{"formula": "tetragonal InNbO4", "sg": "P-4m2, no. 115", "xc": "r2SCAN meta-GGA", "mean electron effective mass [electron masses]": 0.73}
{"formula": "rhombohedral AlB5N6", "sg": "R32, no. 155", "case": "(0001)-plane biaxial strain: -1%", "xc": "revPBE+D3(BJ)", "mean electron effective mass [electron masses]": 0.99}
{"formula": "InAl2P2As", "sg": "P3m1", "xc": "LAK", "mean electron effective mass [electron masses]": 0.37}
{"formula": "rhombohedral Al2SeS", "sg": "R3m, no. 160", "xc": "PBE+D3", "mean electron effective mass [electron masses]": 0.47}
{"formula": "ZrGeO4", "sg": "R-3m", "case": "+1.2% shear strain between [1-100] and [0001]", "xc": "DFT (PBEsol)", "mean electron effective mass [electron masses]": 0.80}
{"formula": "trigonal ScYAl2O6", "sg": "P-3m1, no. 164", "xc": "GLLB-SC", "mean electron effective mass [electron masses]": 0.47}
{"formula": "LiCaHGeO4", "sg": "P21", "case": "on the lattice of LiCaHSiO4", "xc": "rSCAN", "mean electron effective mass [electron masses]": 0.49}
{"formula": "tetragonal In5AlP6", "sg": "P-4m2, no. 115", "case": "at a pressure of 6 GPa", "xc": "SCAN", "mean electron effective mass [electron masses]": 0.32}
{"formula": "monoclinic InAlO3", "sg": "Cm, no. 8", "case": "ε_[001] = -2.25%, uniaxial", "xc": "r2SCAN meta-GGA", "mean electron effective mass [electron masses]": 0.29}
{"formula": "ZnIn2SiO6", "sg": "I4/m", "xc": "DFT-LDA", "mean electron effective mass [electron masses]": 0.30}
{"formula": "rhombohedral Y2ScGaN4", "sg": "R-3m, no. 166", "xc": "r2SCAN meta-GGA", "mean electron effective mass [electron masses]": 0.35}
{"formula": "In2PI", "sg": "R3m", "case": "at 1 GPa", "xc": "PBE+D3(BJ)", "remark": "doubtful", "mean electron effective mass [electron masses]": 0.38}